SrNdAlO4 (I4mm)
functional: r2SCAN+rVV10
mean atomic volume: 12.2 Å3/atom

AgCuHgSnTe₄ (I4̄)
functional: r2SCAN
magnetization M: 0.00 Bohr magnetons per atom

Cr23C6-type Fe₂₃B₆ (Fm3̄m), (111) surface plane
functional: the study of adsorption in BEEF-vdW (on RPBE's structures)
BEEF-vdW error estimate for E_ads(O): 0.24 eV

keatite (silica) (P4₃2₁2), (101) surface plane
functional: r2SCAN
γ_surf: 1.70 J m-2
lab value: SiO2 (phase not stated): mean surface energy = 0.307 J/m² (silica)

SmNi₂Sb₂ (P4/nmm)
functional: r2SCAN
remark: 4f moments left out
magnetization M: 0.00 Bohr magnetons per atom

MgFeGaO₄ (P4₁22)
functional: r2SCAN
maximum magnetic moment on an individual atom: 3.92 μB
saturation magnetic polarisation J_s: 0.00 T
FM stabilisation energy against the most favourable competing order: -15 meV per magnetic atom

Ag₂MnGeTe₄ (I4̄2m)
functional: r2SCAN
mean atomic volume: 31.4 Å3/atom

Th2Zn17-type Sm₂Fe₁₅Al₂ (R3̄m), (101̄1) surface plane
functional: r2SCAN
γ_surf: 1.82 J m-2